{"formula": "CdCu2GeS3Se", "sg": "Cm", "case": "temperature: 300, carriers: electrons, doping: 19", "xc": "r2SCAN", "mobility of electrons at 300 K by AMSET along the second-best axis [cm²/(V s)]": 710, "share of polar phonons in the pure crystal's scattering of electrons at 300 K [%]": 95, "rate at which polar phonons scatter electrons in the pure crystal at 300 K [per ps]": 16.4, "mobility with 10¹⁹ electrons per cm³ at 300 K by AMSET [cm²/(V s)]": 478, "conductivity with 10¹⁹ electrons per cm³ at 300 K by AMSET [S/cm]": 766, "peak power factor with electrons at 300 K by AMSET along the best axis [μW/(cm K²)]": 8.1}
{"formula": "Mg8Pd40Sb7P", "sg": "I4/mmm", "xc": "r2SCAN", "formation energy [eV/atom]": -0.5}
{"formula": "Mg2GeSiN4", "sg": "Pc", "case": "neutral N vacancy", "xc": "r2SCAN", "change of the net moment by a vacancy [μB]": 1}
{"formula": "As8Ga31MoSb24", "sg": "Cm", "xc": "r2SCAN+rVV10", "remark": "the magnetic order is undecided", "largest atomic moment [μB]": 1.79, "magnetisation [T]": 0.00, "lead of parallel spins over the best other order [meV per magnetic atom]": -1}
{"formula": "Cu2S2SnTe", "sg": "Cmc21", "case": "(310)-oriented surface", "xc": "r2SCAN", "work function [eV]": 5.1}
{"formula": "Ge4LiNaO9", "sg": "Pca21", "xc": "HSE06", "formation energy [eV/atom]": -1.8}
{"formula": "CrGa7La8O24", "sg": "P-1", "xc": "HSE06", "volume [Å³/atom]": 12}
{"formula": "A15 AsV3", "sg": "Pm-3n", "xc": "r2SCAN", "bulk modulus [GPa]": 208}